Computed values

diiron arsenide (P4/nmm), (001) surface, 11.6 Å thick by SevenNet-l3i5 (machine-learned potential) => surface energy 0.54 J/m2
SnSiO4 (P2_12_12), (010) surface, 4.9 Å thick by LDA (remark: doubtful: it includes the strain energy of another functional's geometry) => surface energy 1.05 J/m2
Zn2MgO3 (P3m1), (11-20) surface, 6.5 Å thick by PBE => surface energy 1.00 J/m2
CdHf2 (I4/mmm), (001) surface, 20.6 Å thick by PBE => surface energy 2.53 J/m2